Simulation summary

Q: What does OFR2 give for Sr₃HfTi₂Pt₆ (Cmmm, no. 65)?
A: The ΔE_f is -0.84 eV per atom.

Q: What does r2SCAN+SOC give for FrYTe₂ (P6₃/mmc, no. 194)?
A: The ΔE_f is -1.63 eV per atom.

Q: What does MACE-MPA-0 (machine-learned potential) give for Al₂Zr₂O₇ (Fd3̄m, no. 227)?
A: The ΔE_f is -2.62 eV per atom.

Q: What does optPBE-vdW give for TiMo₂Si₂C₅ (R3m, no. 160)?
A: The ΔE_f is 0.03 eV per atom.

Task: estimate the MACE-MPA-0 (machine-learned potential) result for Ti₂ZnSn (I4/mmm, no. 139).
Answer: ΔE_f -0.30 eV per atom

Task: estimate the HSE06 result for Cu₆MgAl (P6̄m2, no. 187) (remark: doubtful: it includes the strain energy of another functional's geometry).
Answer: ΔE_f -0.12 eV per atom

Q: What does mBEEF give for ordered PtSe₀.₇₅S₁.₂₅ (P3m1, no. 156) (remark: doubtful: it includes the strain energy of another functional's geometry)?
A: The ΔE_f is -0.37 eV per atom.

Task: estimate the r2SCAN result for MoCr₈ (I4/mmm, no. 139).
Answer: ΔE_f 0.27 eV per atom

Task: estimate the WC result for AlScIn2N4 (Cmmm).
Answer: ΔE_f -0.82 eV per atom

Q: What does optB88-vdW give for RbBaSrTlI₆ (R3, no. 146)?
A: The ΔE_f is -1.81 eV per atom.

Q: What does MS-PBEl give for LiSr₂CuO₄ (P4/mmm, no. 123)?
A: The ΔE_f is -1.92 eV per atom.

Q: What does LDA give for ordered SnS₀.₅Te₀.₅Se (Cm, no. 8) (remark: doubtful: it includes the strain energy of another functional's geometry)?
A: The ΔE_f is -0.14 eV per atom.

Q: What does r2SCAN give for ordered Mg₀.₇₅Cd₀.₂₅Se (P4̄3m, no. 215)?
A: The ΔE_f is -1.29 eV per atom.

Task: estimate the RPA@r2SCAN result for HfV₂C₂ (Immm, no. 71).
Answer: ΔE_f -0.67 eV per atom

Q: What does r2SCAN give for Cu4Ag4Ge (I4/mmm)?
A: The ΔE_f is 0.15 eV per atom.

Task: estimate the MS2 result for Sc₃MoSn₂N₂ (P3m1, no. 156).
Answer: ΔE_f -1.07 eV per atom